Simulation summary

At the rVV10 level, a neutral Sn vacancy in orthorhombic tin selenide (Pnma) (supercell of 32 atoms) (remark: doubtful: the cells may differ in a second way, such as a distortion that only some of them made, so their differences needn't come from the stated change) shows an average outward relaxation of the first-neighbor shell around the defect of 0.532 angstrom and a max. displacement of host atoms of 1.243 angstrom. At the r2SCAN meta-GGA level, a neutral Ag-on-Na antisite in NaAgSe (P4/nmm) (24-atom cell) shows an average outward relaxation of the first-neighbor shell around the defect of -0.039 angstrom and a max. displacement of host atoms of 0.120 angstrom. According to DFT (PBE), a neutral S vacancy in zinc blende cadmium sulfide (supercell of 32 atoms) has an average outward relaxation of the first-neighbor shell around the defect of -0.281 angstrom and a max. displacement of host atoms of 0.535 angstrom. According to DFT (PBE), neutral antisite B on the P sublattice in wurtzite boron phosphide (supercell of 36 atoms) has an average outward relaxation of the first-neighbor shell around the defect of -0.132 angstrom and a max. displacement of host atoms of 0.145 angstrom. According to DFT (PBEsol), neutral antisite Sc on the Y sublattice in Y2Sc2InN5 (C2/m) (supercell of 30 atoms) has an average outward relaxation of the first-neighbor shell around the defect of -0.071 angstrom and a max. displacement of host atoms of 0.079 angstrom. At the DFT (PBE) level, a neutral Be vacancy (next to 1 Se and 3 Te) in Be2Zn3Se2Te3 (Cm) (supercell of 30 atoms) shows an average outward relaxation of the first-neighbor shell around the defect of 0.008 angstrom and a max. displacement of host atoms of 0.091 angstrom. According to r2SCAN meta-GGA, a neutral As vacancy in InGa2P2As (Cm) (36-atom cell) has an average outward relaxation of the first-neighbor shell around the defect of -0.158 angstrom and a max. displacement of host atoms of 0.666 angstrom. At the DFT (PBE) level, a neutral Se-on-Zn antisite (site 5 of 5) in CdZn5S4Se2 (P3m1) (36-atom cell) shows an average outward relaxation of the first-neighbor shell around the defect of 0.175 angstrom and a max. displacement of host atoms of 0.218 angstrom. According to r2SCAN meta-GGA, a neutral Pt vacancy in A15 Nb3Pt (Pm-3n) (supercell of 32 atoms) has an average outward relaxation of the first-neighbor shell around the defect of -0.043 angstrom and a max. displacement of host atoms of 0.054 angstrom. At the DFT (PBE) level, neutral antisite P on the Ga sublattice in Ga2AlPAs2 (Imm2) (supercell of 30 atoms) shows an average outward relaxation of the first-neighbor shell around the defect of 0.050 angstrom and a max. displacement of host atoms of 0.062 angstrom. At the r2SCAN meta-GGA level, neutral antisite Se on the Te sublattice (site 1 of 2) in Zn3SeTe2 (P3m1) (supercell of 24 atoms) shows an average outward relaxation of the first-neighbor shell around the defect of -0.122 angstrom and a max. displacement of host atoms of 0.153 angstrom. At the DFT (PBE) level, a neutral Ge vacancy (4-fold site) in Ge2SiN4 (Imma) (28-atom cell) (remark: doubtful: the cell, or its vacuum, may be too small for this result) shows an average outward relaxation of the first-neighbor shell around the defect of 0.271 angstrom and a max. displacement of host atoms of 0.413 angstrom.